Crystal  System  Method  Remark  Expansion (+) or contraction (−) of the 1–2 cation layer spacing relative to bulk (numbering starts at the outermost layer, both faces averaged) [%]  Expansion (+) or contraction (−) of the 2–3 cation layer spacing relative to bulk (numbering starts at the outermost layer, both faces averaged) [%]  Expansion (+) or contraction (−) of the 3–4 cation layer spacing relative to bulk (numbering starts at the outermost layer, both faces averaged) [%]
vacuum-separated HfO₂ (100) slab containing 6 cation planes and constructed from the non-centrosymmetric orthorhombic structure (space group Pca2_1)  bulk P along [001], 1 surface oxygen per face per 25 Å² cell replaced, each by 2 chlorine atoms  r2SCAN+rVV10  not checked against measurements  -5.0  -0.7  -0.2